First-principles data

InGaZnO₄ in a low-density amorphous state at 4.75 g/cm³, O atom (neighbours Ga at 1.83 Å (which has 4 O), Zn at 2.00 Å (4 O), In at 2.06 Å (5 O)), melt-quench model no. 7, without defects; HSE06 ΔSCF on r²SCAN geometries (remark: not checked against measurements; a learned potential made the glass); O 1s chemical shift in binding energy, referenced to the average of all O sites in the defect-free film 0.16 eV
gas-phase reaction [In(vinyl)3]2 → 2 In(vinyl)3; r²SCAN-D4//PBE0-D3(BJ) (remark: not checked against measurements); dissociation enthalpy (T = 298 K) 83.3 kJ/mol
the reaction HI* → H* + I* on Al/Ni-terminated NiAl(110) precovered with 10.7 O per nm², 0.94 nm² cell; harmonic transition-state theory on r²SCAN+rVV10//rev-vdW-DF2 (remark: the same calculation in rev-vdW-DF2 missed its lab check on clean surfaces' barriers; the surface itself rearranges; any barrier to entering the layer is left out; the saddle is mainly another motion than the bond's breaking); log10 of the reactive sticking coefficient at 300 °C, neglecting site blocking by the layer 0.0
SiH2(NEt2)2 adsorbed on Si(100)-(2×1), with one H on each dimer atom, adsorbed as the whole molecule, 0.42 per square nanometre; rev-vdW-DF2//r²SCAN+rVV10 (remark: not checked against measurements); adsorption energy E_ads (negative = exothermic) -0.59 eV
surface reaction TiCl(ads) → Ti(ads) + Cl(ads) on Si-terminated C49-phase TiSi₂(021) (a < c < b setting); harmonic transition-state theory on optB88-vdW//rev-vdW-DF2 (remark: the same calculation in rev-vdW-DF2 missed its lab check on barriers; the surface itself rearranges); log10 of the forward rate coefficient in s⁻¹ at 200 °C -0.8; log10 of the forward rate coefficient in s⁻¹ at 300 °C 1.4; log10 of the forward rate coefficient in s⁻¹ at 400 °C 3.0; common logarithm of the rate constant of the back reaction in s⁻¹ per site, at 300 °C and unit coverages 8.7
wurtzite-type GaN with magnesium substituted on 12.5% and silicon on 12.5% of the cation sites, 0 GPa, Ga₃₆Mg₆Si₆N₄₈ quasirandom supercell, single configuration; r²SCAN+rVV10; Bader charge of Ga (average) 1.66 e; Bader charge of Si (average) 3.14 e; Bader charge of Mg (average) 1.70 e; Bader charge of N (average) -1.85 e
the reaction TaI* → Ta* + I* on N-terminated ε-TaN(10-11); RPBE//rev-vdW-DF2 (remark: this method puts whole depositions too far uphill); ΔEr (each adsorbed species calculated separately) 0.58 eV
[Co(NO₃)(H₂O)₅]⁺(aq), octahedral, quartet, ligand bound by 1 O; ligand, in any protonation state: nitrate; ωB97M-V/SMD//B3LYP-D4 with no outer waters; Wiberg bond order of the Co–O bond to the ligand 0.16; minimum Co–water Wiberg bond order 0.16; largest Co–water Wiberg bond order 0.17